Computed values

HSE06@PBE predicts that tetragonal YGe$_{2}$TaO$_{8}$ (I$\bar{4}$m2) has a calculated E$_{gap}$ of 5.7 eV.
r2SCAN gives a C-for-N substitution (C$_\text{N}$) (next to 3 Hf, 1 Sc and 2 Zr) in monoclinic ZrHf$_{2}$ScN$_{4}$ (P2/m) (on 1 of 16 sublattice sites) a lattice parameter along the a axis of 5.560 angstrom, a unit cell dimension b of 3.209 angstrom, a lattice constant c of 5.567 angstrom, a doped-site bond distance d$_{avg}$, averaged over the 6 nearest neighbours of 2.253 angstrom and a relative variation of the volume per atom of 0.589 %.
TASK predicts that an Ag-for-Cu substitution (Ag$_\text{Cu}$) in orthorhombic CuSiO$_{3}$ (Pmma) (on 1 of 8 sublattice sites) (remark: not the ground state; doubtful: the moment doesn't fit the electron count, so bands are partly filled on this k-mesh) has a total magnetic moment per cell of 6.905 μB and a largest local spin magnetic moment μ$_{spin}$ of 0.694 μB.
rVV10 predicts that a 2D slab of rhombohedral TaTe$_{2}$ (R3m) (1-layer-thick film) has a WF of 5.0 eV.